Formula, Symmetry, Functional, Result
AlZn₄Au₃Sr₂, P4̄m2, r2SCAN meta-GGA, principal component of the electric field gradient at the strontium site 2.49 ×10²¹ V/m²; electric field gradient asymmetry η at the strontium nucleus 0.01; magnitude of the Sr quadrupole coupling constant 18.4 MHz; highest Sr NQR frequency 3.06 MHz; principal component of the electric field gradient at the aluminum site -1.63 ×10²¹ V/m²; electric field gradient asymmetry η at the aluminum nucleus 0.00
Ba₂FeB₂O₆, P1̄, r²SCAN+U, principal component of the electric field gradient at the barium site 14.7 ×10²¹ V/m²; electric field gradient asymmetry η at the barium nucleus 0.16; magnitude of the Ba quadrupole coupling constant 83.6 MHz; highest Ba NQR frequency 42.0 MHz; principal component of the electric field gradient at the iron site 14.4 ×10²¹ V/m²; electric field gradient asymmetry η at the iron nucleus 0.36
CeTlRbCl₆, P3̄1c, r²SCAN+rVV10, principal component of the electric field gradient at the cerium site 3.58 ×10²¹ V/m²; electric field gradient asymmetry η at the cerium nucleus 0.00; principal component of the electric field gradient at the chlorine site 4.39 ×10²¹ V/m²; electric field gradient asymmetry η at the chlorine nucleus 0.41; magnitude of the Cl quadrupole coupling constant 8.67 MHz; highest Cl NQR frequency 4.45 MHz
MgCe₂K₂Se₆, C2/m, r²SCAN+rVV10, principal component of the electric field gradient at the magnesium site -0.34 ×10²¹ V/m²; electric field gradient asymmetry η at the magnesium nucleus 0.24; magnitude of the Mg quadrupole coupling constant 1.62 MHz; highest Mg NQR frequency 0.482 MHz
HgCs₂SiTe₄, I4̄2m, r²SCAN+rVV10, principal component of the electric field gradient at the tellurium site 46.4 ×10²¹ V/m²; electric field gradient asymmetry η at the tellurium nucleus 0.89
Mg2CuAl, P4mm, r2SCAN meta-GGA, principal component of the electric field gradient at the copper site 0.78 ×10²¹ V/m²; electric field gradient asymmetry η at the copper nucleus 0.00; magnitude of the Cu quadrupole coupling constant 4.15 MHz; highest Cu NQR frequency 2.07 MHz; principal component of the electric field gradient at the aluminum site -0.16 ×10²¹ V/m²; electric field gradient asymmetry η at the aluminum nucleus 0.00
Nb₂ZrGe, Cmcm, r2SCAN meta-GGA, principal component of the electric field gradient at the zirconium site -4.56 ×10²¹ V/m²; electric field gradient asymmetry η at the zirconium nucleus 0.92; magnitude of the Zr quadrupole coupling constant 19.4 MHz; highest Zr NQR frequency 5.20 MHz; principal component of the electric field gradient at the germanium site -2.45 ×10²¹ V/m²; electric field gradient asymmetry η at the germanium nucleus 0.86
IrMnSe₄, P2/m, r²SCAN+rVV10, principal component of the electric field gradient at the manganese site 2.20 ×10²¹ V/m²; electric field gradient asymmetry η at the manganese nucleus 0.50; magnitude of the Mn quadrupole coupling constant 17.5 MHz; highest Mn NQR frequency 5.03 MHz
In₄ZnPt, P4/mmm, r2SCAN meta-GGA, principal component of the electric field gradient at the indium site 5.54 ×10²¹ V/m²; electric field gradient asymmetry η at the indium nucleus 0.90; magnitude of the In quadrupole coupling constant 103 MHz; highest In NQR frequency 16.1 MHz
pyrochlore lanthanum zirconate, -, r2SCAN meta-GGA, principal component of the electric field gradient at the lanthanum site -15.8 ×10²¹ V/m²; electric field gradient asymmetry η at the lanthanum nucleus 0.00; magnitude of the La quadrupole coupling constant 78.8 MHz; highest La NQR frequency 16.9 MHz; principal component of the electric field gradient at the zirconium site 11.4 ×10²¹ V/m²; electric field gradient asymmetry η at the zirconium nucleus 0.00
Y2Mo2Ge2C, C2/m, r2SCAN meta-GGA, principal component of the electric field gradient at the germanium site 8.69 ×10²¹ V/m²; electric field gradient asymmetry η at the germanium nucleus 0.30; magnitude of the Ge quadrupole coupling constant 41.2 MHz; highest Ge NQR frequency 6.81 MHz; principal component of the electric field gradient at the carbon site -3.06 ×10²¹ V/m²; electric field gradient asymmetry η at the carbon nucleus 0.48
Pb2PdBr6, P21/c, r²SCAN+rVV10, principal component of the electric field gradient at the lead site 7.74 ×10²¹ V/m²; electric field gradient asymmetry η at the lead nucleus 0.79
CuRb₂BrCl₃, Aea2, r²SCAN+U+rVV10, principal component of the electric field gradient at the copper site -12.3 ×10²¹ V/m²; electric field gradient asymmetry η at the copper nucleus 0.02; magnitude of the Cu quadrupole coupling constant 65.3 MHz; highest Cu NQR frequency 32.6 MHz; principal component of the electric field gradient at the bromine site 24.6 ×10²¹ V/m²; electric field gradient asymmetry η at the bromine nucleus 0.15
NpTl₃Rb₂O₆, C2/m, r2SCAN meta-GGA, principal component of the electric field gradient at the rubidium site 5.44 ×10²¹ V/m²; electric field gradient asymmetry η at the rubidium nucleus 0.43; magnitude of the Rb quadrupole coupling constant 17.6 MHz; highest Rb NQR frequency 9.05 MHz; principal component of the electric field gradient at the neptunium site -35.0 ×10²¹ V/m²; electric field gradient asymmetry η at the neptunium nucleus 0.17
ReBr₃ (rhenium tribromide), R3̄m, r²SCAN+rVV10, principal component of the electric field gradient at the rhenium site -9.91 ×10²¹ V/m²; electric field gradient asymmetry η at the rhenium nucleus 0.84; magnitude of the Re quadrupole coupling constant 465 MHz; highest Re NQR frequency 126 MHz
PdNi₂Ti₃, P4/mmm, r2SCAN meta-GGA, principal component of the electric field gradient at the nickel site -1.11 ×10²¹ V/m²; electric field gradient asymmetry η at the nickel nucleus 0.00; magnitude of the Ni quadrupole coupling constant 4.34 MHz; highest Ni NQR frequency 2.17 MHz; principal component of the electric field gradient at the palladium site 0.97 ×10²¹ V/m²; electric field gradient asymmetry η at the palladium nucleus 0.00
CoNbAs, Pnma, r2SCAN meta-GGA, principal component of the electric field gradient at the niobium site -3.74 ×10²¹ V/m²; electric field gradient asymmetry η at the niobium nucleus 0.99; magnitude of the Nb quadrupole coupling constant 28.9 MHz; highest Nb NQR frequency 4.42 MHz; principal component of the electric field gradient at the cobalt site 1.42 ×10²¹ V/m²; electric field gradient asymmetry η at the cobalt nucleus 0.56
Ti2Ni2Pt2ZnAl, P-4m2, r2SCAN meta-GGA, principal component of the electric field gradient at the nickel site -0.66 ×10²¹ V/m²; electric field gradient asymmetry η at the nickel nucleus 0.82; magnitude of the Ni quadrupole coupling constant 2.58 MHz; highest Ni NQR frequency 1.42 MHz; principal component of the electric field gradient at the zinc site 0.05 ×10²¹ V/m²; electric field gradient asymmetry η at the zinc nucleus 0.00
BiPCl, C2/m, r²SCAN+rVV10, principal component of the electric field gradient at the bismuth site 35.4 ×10²¹ V/m²; electric field gradient asymmetry η at the bismuth nucleus 0.75; magnitude of the Bi quadrupole coupling constant 361 MHz; highest Bi NQR frequency 57.3 MHz; principal component of the electric field gradient at the phosphorus site 4.64 ×10²¹ V/m²; electric field gradient asymmetry η at the phosphorus nucleus 0.19
CrRh₂Si, Cmcm, r2SCAN meta-GGA, principal component of the electric field gradient at the silicon site 3.46 ×10²¹ V/m²; electric field gradient asymmetry η at the silicon nucleus 0.57
Ni₂SrAs₂, P4/nmm, r2SCAN meta-GGA, principal component of the electric field gradient at the strontium site 0.68 ×10²¹ V/m²; electric field gradient asymmetry η at the strontium nucleus 0.00; magnitude of the Sr quadrupole coupling constant 5.01 MHz; highest Sr NQR frequency 0.836 MHz
NpPb₂K₃Se₆, C2/m, r²SCAN+rVV10, principal component of the electric field gradient at the lead site -0.90 ×10²¹ V/m²; electric field gradient asymmetry η at the lead nucleus 0.44
Bi2SbS4Br, C2/m, r²SCAN+rVV10, principal component of the electric field gradient at the bismuth site 18.1 ×10²¹ V/m²; electric field gradient asymmetry η at the bismuth nucleus 0.82; magnitude of the Bi quadrupole coupling constant 185 MHz; highest Bi NQR frequency 29.1 MHz; principal component of the electric field gradient at the antimony site 1.00 ×10²¹ V/m²; electric field gradient asymmetry η at the antimony nucleus 0.98
MnCrHf, Imma, r2SCAN meta-GGA, principal component of the electric field gradient at the hafnium site 2.85 ×10²¹ V/m²; electric field gradient asymmetry η at the hafnium nucleus 0.57; magnitude of the Hf quadrupole coupling constant 232 MHz; highest Hf NQR frequency 48.1 MHz; principal component of the electric field gradient at the chromium site -1.71 ×10²¹ V/m²; electric field gradient asymmetry η at the chromium nucleus 0.07